Computed values

CCr2Pr2Si4 in Cmmm, No. 65, ISPIN = 1 by GGA-PBE -> bulk modulus 129 GPa
Heusler GeMnRh2 by r²SCAN -> bulk modulus 209 GPa
In2Pd3W15 in P4/mmm, No. 123 by r²SCAN -> bulk modulus 246 GPa
L12 Pt3Ga in Pm-3m by GGA-PBE -> bulk modulus 216 GPa
CsRb2Se2Tl in P2_1/m, No. 11 by r²SCAN+rVV10 -> bulk modulus 18 GPa
B2Be6O9 in C2, No. 5 by r²SCAN -> bulk modulus 224 GPa
Tl3SbSe3 in R3m by r²SCAN+rVV10 -> bulk modulus 23 GPa
RbTlPbTe3 in Cmcm by r²SCAN+rVV10 -> bulk modulus 18 GPa
V4WN5 in P-6m2 by GGA-PBE -> bulk modulus 336 GPa
CsGa2KTl in I4/mmm, No. 139 by r²SCAN -> bulk modulus 18 GPa
Ga3Lu3Mg2Zn in Amm2, No. 38 by r²SCAN -> bulk modulus 74 GPa
Lu3Ni2 in C2/m, No. 12 by r²SCAN -> bulk modulus 72 GPa